DFT results

crystal  space group  system  method  remark  result
SrCa4O5  C2/m  (010) surface, 5.1 Å film  rigid-ion Morse (force field)  -  surface energy σ 1.36 J/m^2
In2Rh3Ti  P4/mmm  -  PBEsol+DMFT  -  highest long-lived on-site d-electron moment in the paramagnetic (PM) phase 0.083 μB; largest equal-time local magnetic moment of any d shell 1.523 μB
ScAg2GaS4  I-4  Hg substituting for Ga, 1 in 5  MACE-MPA-0 (machine-learned potential)  -  energy of substitution 1.97 eV
Zr3S2Se4  C2/m  sheet, 3 layers  r2SCAN+D3(BJ)  doubtful  electron effective mass 0.46 m_0
γ′-Co3Nb  -  -  DFT-r2SCAN  -  unit-cell parameter a 3.602 Å; volumetric mass density 9.584 g/cc; ⟨d_NN⟩ 2.547 Å; average distance from Co to its 12 nearest neighbors 2.547 Å
Al2Ge2O7(001) slab  C2/c  9.1 Å film  HSE06@PBE  -  electron affinity χ 3.86 eV
Mg2CdZnTe4  R3m  -  MACE-MPA-0 (machine-learned potential)  -  minimum optical phonon frequency ω_min at the Γ point (imaginary modes negative) 24.54 1/cm
AlCu2IrSc4  R-3m  -  DFT-HSE06  -  electronic DOS in a window of about ±0.2 eV centered on the Fermi energy 0.463 states/eV per atom
GaInLi2S4  I-4  -  DFT-r2SCAN  -  c44 31.50 GPa; Poisson's ratio (Hill) 0.300; isotropic aggregate V_P 4.758 km/s; polycrystalline shear wave velocity 2.543 km/s; elastic-constant Debye temperature T_D 304.0 K
PdSe6I2  P-1  sheet, 4 layers  DFT (LDA)  -  theoretical E_g (direct) 0.792 eV
Au3Pd3Sc(10-11) slab  R-3  11.8 Å film  DFT (LDA)  -  work function Φ 4.72 eV
La2Ir3CuAl4  C222  neutral Al interstitial, 30-atom cell  HISS  -  electronic DOS in a window of about ±0.4 eV centered on the Fermi energy 0.460 states/eV per atom